First-principles data

tetragonal Ni2VSe4 (P-42m) was studied in r2SCAN+rVV10, where its nearest neighbours (V–Se) equals 2.31 Å and its nearest neighbours (Ni–Se) equals 2.33 Å.
Within DFT-r2SCAN, rhombohedral TlAl3(BO3)4 (R32) is found to have a nearest neighbours (B–O) of 1.37 Å, a nearest neighbours (Al–O) of 1.87 Å and a nearest neighbours (Tl–O) of 2.32 Å.